{"compound": "YAl3N4", "space_group": "#8", "system": "aluminum-site bismuth, ordered alloy, Wyckoff position 2a, coordinated by 4 N at an average distance of 1.96 Å", "method": "r2SCAN", "shortest Bi–N bond length, q = +2 [Å]": 2.15, "bismuth displacement from the lattice site in the +2 charge state [Å]": 0.06, "shortest Bi–N bond length, q = -1 [Å]": 2.32, "bismuth displacement from the lattice site in the -1 charge state [Å]": 0.29, "shortest Bi–N bond length, q = -2 [Å]": 2.36, "bismuth displacement from the lattice site in the -2 charge state [Å]": 0.49}